First-principles data

## Li₃Pt₃H₄ (lithium platinum hydride) (space group Pmmm, #47)
phonons alone in r²SCAN, at 300 K results
electron mean free path λ at 300 K (r2SCAN): 31.6 nm

## Na-Mg-Pd-Pt compound NaMg₂PdPt₂ (space group P4/mmm, #123)
DFT (r2SCAN) results
total magnetic moment per atom: 0.00 μ_B/atom

## rock salt TiN (space group Fm-3m, #225)
DFT (r2SCAN) results
lowest principal plasma energy: 7.85 eV
α_sol (flat surface): 23 %
T_vis (daylight, 200 nm thick film): 0.0 %
plasma frequency anisotropy ω_p,mid/ω_p,max along the principal axes: 1

## TlTcO₄ (thallium technetium oxide) (space group P2₁/c, #14)
r²SCAN+rVV10 results
highest value of the Brillouin figure n⁷p²/(ρv): 1675.8 10⁻⁹ m² s/kg
orientation-averaged dn/dp: 52.38 10⁻³ per GPa
maximum stress-optic coefficient: 44.81 per TPa
highest AO figure of merit for longitudinal acoustic waves: 148.3 10⁻¹⁵ s³/kg